First-principles data

Calculations on zinc-blende SiGe (F-43m) with SCAN yield a theoretical lowest direct bandgap of 2.105 eV.
With revPBE+D3(BJ), we obtain for 1T-SnSe2 (P-3m1) (+3% uniaxial strain along [1-100]) (remark: without LO-TO splitting) an ω_max(Γ) of 234 1/cm.